First-principles data

the reaction CH3N* → CH2N* + H* on Si-terminated Mo3Si(110) by rev-vdW-DF2 (remark: not checked against measurements) → reaction energy for separately adsorbed reactants and products 0.51 eV